{"formula": "SiF4 adsorbed on amorphous SiO2 with 4.1 OH per nm²", "case": "coverage 0.69 per nm², intact", "xc": "rev-vdW-DF2//r2SCAN+rVV10", "remark": "the same calculation in r2SCAN+rVV10 missed its lab check; one small patch, and a learned potential made the glass; the surface is metastable, as it has a lower form", "adsorption energy (negative if bound) [eV]": -0.41}